First-principles data

| Crystal | Space group | System | experiment | Method | Remark | Result |
|---|---|---|---|---|---|---|
| BIBO (bismuth triborate) | - | - | - | r2SCAN with spin-orbit coupling | - | spin splitting at the conduction edge in r2SCAN 133 meV; linear coefficient of the conduction edge's spin splitting in r2SCAN 0.63 eV Å; share of Rashba's pattern in the conduction edge's spins in r2SCAN 15 %; share of the conduction edge's spins on one axis in r2SCAN 56 %; overall share of the conduction edge's spins on one axis in r2SCAN 54 %; valley splitting of the valence edge in r2SCAN 0.000 meV |
| (21-31) rhombohedral La3IrO6 surface | R-3 | - | - | DFT-r2SCAN | may be polar | surface energy 0.97 J/m2 |
| (001) monoclinic Cs2PtTe2S surface | P21/m | - | - | r2SCAN+rVV10 | - | semilocal electron affinity 2.23 eV; semilocal ionisation energy 2.93 eV |
| cubic molybdenum trioxide (MoO3) | P213 | - | MoO3 (orthorhombic MoO3 type, Pnma): formation enthalpy = -180.3 kcal/mol (298 K) | r2SCAN+U | - | formation energy -1.87 eV/atom |
| CaGd3N4 | Pm-3m | (100) surface | - | DFT-r2SCAN | - | surface energy 0.94 J/m2 |
| trigonal Sc10C5Sb4HF | P3m1 | - | - | DFT-r2SCAN | - | mean surface energy of the equilibrium shape 0.60 J/m²; share of the equilibrium shape on its main form of face 65 %; flatness of the equilibrium shape 3.48; elongation of the equilibrium shape 1; sphericity of the equilibrium shape 0.68; formation energy of a 5 nm particle -0.959 eV per atom |
| triclinic AgPt3F16 | P-1 | - | - | DFT-r2SCAN | the magnetic order is undecided | magnetic moment 0.15 μB/atom |
| rhombohedral Li2Ca2MgSn2Te6 | R3m | - | - | r2SCAN+rVV10 | - | formation energy -1.08 eV/atom |
| Mo2Mn6Si2B3 | Pmmn | (001) surface | - | DFT-r2SCAN | - | adsorption energy of whole N2 in r2SCAN -1.11 eV |
| orthorhombic neodymium tantalate (NdTaO4) | Pbca | - | - | DFT-r2SCAN | 4f moments left out | magnetic moment 0.00 μB/atom |
| trigonal Ac6GeTe5 | P-3m1 | - | - | rev-vdW-DF2 | - | formation energy -1.43 eV/atom |
| orthorhombic Sr5Bi2O2 | Pbam | elements: metals | - | DFT-r2SCAN | - | energy of the cheapest swap of two unlike atoms 7.53 eV |